Calculated properties

DFT (PBEsol) gives Ag6Cu2In [Immm, orthorhombic] a density of states within about 0.2 eV of the Fermi energy of 0.289 states/eV per atom.
GW (G0W0@PBE) gives perovskite potassium zinc fluoride (+1.2% isotropic strain within the (110) plane) a calculated energy gap of 7.5 eV.
B3LYP predicts that chalcopyrite ZnSiAs2 [I-42d] (+1.2% uniaxial strain along [001]) has a calculated energy gap of 2.3 eV. In the lab, unstrained ZnSiAs2 (chalcopyrite, I-42d) shows a band gap of 1.74 eV (298 K, pseudodirect).
MACE-MPA-0 (machine-learned potential) predicts that In4Ti7 [R-3m, rhombohedral] has a B_0 of 79 GPa.